Computed values

[DFT (PBEsol)] tetragonal intermetallic FePd₄Ni₄ (I4/mmm), biaxial ε∥ = -3%, (110) plane: electronic DOS in a window of about ±0.2 eV centered on the Fermi energy = 1.044 states/eV per atom, near-EF spin polarization = -65.33 %, maximum atom-resolved spin moment = 3.047 Bohr magnetons, E_strain = 19.36 meV atom⁻¹, direction-averaged in-plane stress σip (positive for tension) = -8.686 GPa
[vdW-DF-cx] tetragonal intermetallic Sc₄CoCu₃ (P4/mmm): electronic DOS in a window of about ±0.2 eV centered on the Fermi energy = 0.763 states/eV per atom, near-EF spin polarization = -2.69 %, maximum atom-resolved spin moment = 0.315 Bohr magnetons
[r2SCAN meta-GGA] Hf2CoNi3Si4 (Cm): electronic DOS in a window of about ±0.2 eV centered on the Fermi energy = 0.642 states/eV per atom
[DFT (PBEsol)] hexagonal Ni₇Sb (nickel antimonide) (P6̄m2): electronic DOS in a window of about ±0.2 eV centered on the Fermi energy = 1.584 states/eV per atom, near-EF spin polarization = -51.09 %, maximum atom-resolved spin moment = 0.533 Bohr magnetons, E_MCA (positive: easy axis, negative: easy plane) = 0.001 meV atom⁻¹, magneto-crystalline anisotropy energy (MAE) per volume (positive values favour an easy axis) = 0.012 MJ/m³, orbital moment of the most magnetic element = 0.024 Bohr magnetons